Calculated properties

Crystal	Space group	Theory	Result
VAs3O9	Cc	r2SCAN+U	elastic stiffness C11 95.2 GPa; elastic stiffness C12 45.3 GPa; elastic stiffness C13 20.4 GPa; elastic stiffness C22 111 GPa; elastic stiffness C23 32.4 GPa; elastic stiffness C33 70.2 GPa
Mg4Ir2B3	#12	DFT-r2SCAN	elastic stiffness C11 184 GPa; elastic stiffness C12 54.2 GPa; elastic stiffness C13 106 GPa; elastic stiffness C22 273 GPa; elastic stiffness C23 96.8 GPa; elastic stiffness C33 281 GPa
Ca8Bi3Sb3	#5	r2SCAN+rVV10	elastic stiffness C46 -2.1 GPa
BaMgRhIn3	#51	DFT-r2SCAN	elastic stiffness C11 78.1 GPa; elastic stiffness C12 55.4 GPa; elastic stiffness C13 24.8 GPa; elastic stiffness C22 68.0 GPa; elastic stiffness C23 38.2 GPa; elastic stiffness C33 56.4 GPa
Ta2Nb3Mo2	R-3m	DFT-r2SCAN	elastic stiffness C11 261 GPa; elastic stiffness C12 185 GPa; elastic stiffness C13 166 GPa; elastic stiffness C33 310 GPa; elastic stiffness C44 71.6 GPa; elastic stiffness C14 -27.0 GPa
Cs2SeO3 (cesium selenite)	#164	DFT-r2SCAN	elastic stiffness C11 38.9 GPa; elastic stiffness C12 19.1 GPa; elastic stiffness C13 14.9 GPa; elastic stiffness C33 29.4 GPa; elastic stiffness C44 5.0 GPa; elastic stiffness C14 0.5 GPa
BaAgAs2	Cmcm	r2SCAN+rVV10	elastic stiffness C44 25.7 GPa; elastic stiffness C55 16.4 GPa; elastic stiffness C66 32.7 GPa
BaSrRhGe	R3m	r2SCAN+rVV10	elastic stiffness C11 57.9 GPa; elastic stiffness C12 34.3 GPa; elastic stiffness C13 6.3 GPa; elastic stiffness C33 34.4 GPa; elastic stiffness C44 2.3 GPa; elastic stiffness C14 1.3 GPa
Ag3F4	#122	DFT-r2SCAN	elastic stiffness C11 102 GPa; elastic stiffness C12 48.9 GPa; elastic stiffness C13 42.3 GPa; elastic stiffness C33 70.1 GPa; elastic stiffness C44 5.5 GPa; elastic stiffness C66 21.9 GPa
MgZr5N6	C2/m	DFT-r2SCAN	elastic stiffness C46 22.2 GPa
Sc2CuZn	P4/mmm	DFT-r2SCAN	elastic stiffness C11 132 GPa; elastic stiffness C12 69.0 GPa; elastic stiffness C13 67.4 GPa; elastic stiffness C33 127 GPa; elastic stiffness C44 63.8 GPa; elastic stiffness C66 65.0 GPa
Li2In2SiS6	#9	DFT-r2SCAN	elastic stiffness C46 -1.3 GPa
Ca2Au4ZnSi3	#115	DFT-r2SCAN	elastic stiffness C11 154 GPa; elastic stiffness C12 51.3 GPa; elastic stiffness C13 87.3 GPa; elastic stiffness C33 147 GPa; elastic stiffness C44 31.3 GPa; elastic stiffness C66 22.6 GPa
Ca2PdPtZn	#44	DFT-r2SCAN	elastic stiffness C44 23.2 GPa; elastic stiffness C55 42.9 GPa; elastic stiffness C66 27.2 GPa
La3AgAu	Cmcm	DFT-r2SCAN	elastic stiffness C44 22.4 GPa; elastic stiffness C55 20.8 GPa; elastic stiffness C66 22.6 GPa
La2PtGa7	#99	DFT-r2SCAN	elastic stiffness C11 122 GPa; elastic stiffness C12 66.6 GPa; elastic stiffness C13 62.7 GPa; elastic stiffness C33 139 GPa; elastic stiffness C44 44.4 GPa; elastic stiffness C66 42.1 GPa
C12H8N4Nd2O14	C2/c	r2SCAN+rVV10	elastic stiffness C46 -5.1 GPa
Ti6CP2	C2/m	DFT-r2SCAN	elastic stiffness C46 -16.9 GPa
Ca7IrN6	Ibam	DFT-r2SCAN	elastic stiffness C44 41.4 GPa; elastic stiffness C55 36.3 GPa; elastic stiffness C66 51.3 GPa
Ca3TiNb3N8	#166	DFT-r2SCAN	elastic stiffness C11 418 GPa; elastic stiffness C12 96.9 GPa; elastic stiffness C13 77.9 GPa; elastic stiffness C33 336 GPa; elastic stiffness C44 110 GPa; elastic stiffness C14 -16.7 GPa
CuSF	#2	DFT-r2SCAN	elastic stiffness C44 37.2 GPa; elastic stiffness C55 23.6 GPa; elastic stiffness C66 24.4 GPa; elastic stiffness C14 6.9 GPa; elastic stiffness C15 -12.5 GPa; elastic stiffness C16 1.8 GPa
Sr2Ir5Ga4	Fmmm	DFT-r2SCAN	elastic stiffness C11 231 GPa; elastic stiffness C12 70.2 GPa; elastic stiffness C13 119 GPa; elastic stiffness C22 163 GPa; elastic stiffness C23 98.7 GPa; elastic stiffness C33 206 GPa
Ca3SiN3F	#15	DFT-r2SCAN	elastic stiffness C44 58.4 GPa; elastic stiffness C55 68.2 GPa; elastic stiffness C66 45.8 GPa; elastic stiffness C15 -12.0 GPa; elastic stiffness C25 -0.7 GPa; elastic stiffness C35 0.1 GPa
La5Co4	#12	DFT-r2SCAN	elastic stiffness C44 14.4 GPa; elastic stiffness C55 20.6 GPa; elastic stiffness C66 17.2 GPa; elastic stiffness C15 0.0 GPa; elastic stiffness C25 3.1 GPa; elastic stiffness C35 -6.5 GPa
TaIrSi	Pnma	DFT-r2SCAN	elastic stiffness C44 149 GPa; elastic stiffness C55 152 GPa; elastic stiffness C66 159 GPa
Ti2TaIr	#40	DFT-r2SCAN	elastic stiffness C44 102 GPa; elastic stiffness C55 59.6 GPa; elastic stiffness C66 61.0 GPa
C2H8AgN2O4Re	P-1	r2SCAN+rVV10	elastic stiffness C24 -2.1 GPa; elastic stiffness C25 1.9 GPa; elastic stiffness C26 3.5 GPa; elastic stiffness C34 -6.3 GPa; elastic stiffness C35 -0.6 GPa; elastic stiffness C36 1.5 GPa
ScRuPdZn	#47	DFT-r2SCAN	elastic stiffness C44 74.0 GPa; elastic stiffness C55 88.7 GPa; elastic stiffness C66 71.0 GPa
Ag2HgSnTe2S2	#5	r2SCAN+rVV10	elastic stiffness C46 1.2 GPa
AgInTiS3	#63	DFT-r2SCAN	elastic stiffness C44 19.2 GPa; elastic stiffness C55 30.0 GPa; elastic stiffness C66 22.4 GPa
CuP4N7	#31	DFT-r2SCAN	elastic stiffness C11 288 GPa; elastic stiffness C12 96.7 GPa; elastic stiffness C13 44.6 GPa; elastic stiffness C22 337 GPa; elastic stiffness C23 37.4 GPa; elastic stiffness C33 266 GPa
V8Ga2Al	#12	DFT-r2SCAN	elastic stiffness C11 272 GPa; elastic stiffness C12 88.8 GPa; elastic stiffness C13 55.5 GPa; elastic stiffness C22 277 GPa; elastic stiffness C23 85.9 GPa; elastic stiffness C33 289 GPa